Simulation summary

At the r2SCAN level, Ra3MgTaNbO9 (space group P3m1) shows a density-of-states mass of conduction electrons of 1.3 mₑ, an effective conduction band density of states (300 K) of 3.5e+19 cm⁻³, a spacing of the two lowest CBs of 0.11 eV, an effective mass of holes of 2.6 mₑ, a hole DOS effective mass of 10 mₑ and a 300 K effective density of valence-band states N_V of 7.9e+20 cm⁻³. According to r²SCAN+rVV10, C12H10Br3N3O2 (space group P-1) has a density-of-states mass of conduction electrons of 5.7 mₑ, an effective conduction band density of states (300 K) of 3.4e+20 cm⁻³, a spacing of the two lowest CBs of 0.11 eV, an effective mass of holes of 8.1 mₑ, a hole DOS effective mass of 7.4 mₑ and a 300 K effective density of valence-band states N_V of 5.1e+20 cm⁻³. At the r2SCAN level, CsDy2Cu3S5 (space group Cmcm) shows a density-of-states mass of conduction electrons of 1.2 mₑ, an effective conduction band density of states (300 K) of 3.2e+19 cm⁻³, a spacing of the two lowest CBs of 0.00 eV, an effective mass of holes of 1.7 mₑ, a hole DOS effective mass of 2.7 mₑ and a 300 K effective density of valence-band states N_V of 1.1e+20 cm⁻³. According to r²SCAN+rVV10, K2Hg2Te2Se (space group C2/m) has a density-of-states mass of conduction electrons of 0.62 mₑ, an effective conduction band density of states (300 K) of 1.2e+19 cm⁻³, a spacing of the two lowest CBs of 1.64 eV, an effective mass of holes of 0.86 mₑ, a hole DOS effective mass of 2.4 mₑ and a 300 K effective density of valence-band states N_V of 9.4e+19 cm⁻³. At the r²SCAN+rVV10 level, K3Na3CdCl8 (space group R-3m) shows a density-of-states mass of conduction electrons of 0.53 mₑ, an effective conduction band density of states (300 K) of 9.6e+18 cm⁻³, a spacing of the two lowest CBs of 1.81 eV, an effective mass of holes of 5.5 mₑ, a hole DOS effective mass of 12 mₑ and a 300 K effective density of valence-band states N_V of 9.9e+20 cm⁻³. According to r²SCAN+U, ZnFeGe2O6 (space group C2/c) has a density-of-states mass of conduction electrons of 0.33 mₑ, an effective conduction band density of states (300 K) of 4.8e+18 cm⁻³, an E(next same-spin CB) − E(lowest CB) of 1.78 eV, an effective mass of holes of 14 mₑ, a hole DOS effective mass of 12 mₑ and a 300 K effective density of valence-band states N_V of 1e+21 cm⁻³. At the r2SCAN level, AgSbSO2F6 (space group P21/c) shows a density-of-states mass of conduction electrons of 22 mₑ, an effective conduction band density of states (300 K) of 2.5e+21 cm⁻³, a spacing of the two lowest CBs of 0.00 eV, an effective mass of holes of 21 mₑ, a hole DOS effective mass of 26 mₑ and a 300 K effective density of valence-band states N_V of 3.4e+21 cm⁻³. According to r²SCAN+U, SrV2F6 (space group P-31m) has a density-of-states mass of conduction electrons of 0.56 mₑ, an effective conduction band density of states (300 K) of 1.1e+19 cm⁻³, an E(next same-spin CB) − E(lowest CB) of 1.43 eV and a VB1–VB2 splitting in the spin channel of the VBM of 0.00 eV. According to r²SCAN+rVV10, C11H13Cl2N3O8 (space group P21) has a density-of-states mass of conduction electrons of 10 mₑ, an effective conduction band density of states (300 K) of 8.3e+20 cm⁻³, a spacing of the two lowest CBs of 0.00 eV, an effective mass of holes of 5.3 mₑ, a hole DOS effective mass of 7.7 mₑ and a 300 K effective density of valence-band states N_V of 5.3e+20 cm⁻³. At the r2SCAN level, K2H2P2O6·2H2O (space group P21/c) shows a density-of-states mass of conduction electrons of 1.0 mₑ, an effective conduction band density of states (300 K) of 2.7e+19 cm⁻³, a spacing of the two lowest CBs of 0.21 eV, an effective mass of holes of 8.1 mₑ, a hole DOS effective mass of 14 mₑ and a 300 K effective density of valence-band states N_V of 1.4e+21 cm⁻³. At the r2SCAN level, LiZrPtTl (space group F-43m) shows a density-of-states mass of conduction electrons of 2.8 mₑ, an effective conduction band density of states (300 K) of 1.2e+20 cm⁻³, a spacing of the two lowest CBs of 0.80 eV, an effective mass of holes of 0.63 mₑ, a hole DOS effective mass of 4.2 mₑ and a 300 K effective density of valence-band states N_V of 2.1e+20 cm⁻³. According to r2SCAN, NbRhGe (space group F-43m) has a density-of-states mass of conduction electrons of 0.60 mₑ, an effective conduction band density of states (300 K) of 1.2e+19 cm⁻³, a spacing of the two lowest CBs of 0.61 eV, an effective mass of holes of 0.47 mₑ, a hole DOS effective mass of 1.8 mₑ and a 300 K effective density of valence-band states N_V of 6e+19 cm⁻³. When ZnTe (zincblende, F-43m) is measured, the hole mass is 0.6 m_e. According to r²SCAN+rVV10, wurtzite zinc telluride (space group P63mc) has a density-of-states mass of conduction electrons of 0.12 mₑ, an effective conduction band density of states (300 K) of 1.1e+18 cm⁻³, a spacing of the two lowest CBs of 0.05 eV, an effective mass of holes of 0.72 mₑ, a hole DOS effective mass of 1.1 mₑ and a 300 K effective density of valence-band states N_V of 3.1e+19 cm⁻³. At the r²SCAN+U level, RbCeMgBr6 (space group P-31c) shows a density-of-states mass of conduction electrons of 29 mₑ, an effective conduction band density of states (300 K) of 4e+21 cm⁻³, an E(next same-spin CB) − E(lowest CB) of 0.00 eV, an energy of the opposite-spin conduction band minimum above the CBM of 0.85 eV, a hole DOS effective mass of 23 mₑ and a 300 K effective density of valence-band states N_V of 2.7e+21 cm⁻³. At the r2SCAN level, LiMnNpO6 (space group P42nm) shows a density-of-states mass of conduction electrons of 34 mₑ, an effective conduction band density of states (300 K) of 5e+21 cm⁻³, an E(next same-spin CB) − E(lowest CB) of 0.00 eV, an effective mass of holes of 3.1 mₑ, a hole DOS effective mass of 5.3 mₑ and a 300 K effective density of valence-band states N_V of 3.1e+20 cm⁻³. According to r²SCAN+rVV10, Rb2VTe2S (space group P-1) has a density-of-states mass of conduction electrons of 3.2 mₑ, an effective conduction band density of states (300 K) of 1.4e+20 cm⁻³, a spacing of the two lowest CBs of 0.33 eV, an effective mass of holes of 11 mₑ, a hole DOS effective mass of 10 mₑ and a 300 K effective density of valence-band states N_V of 8.3e+20 cm⁻³.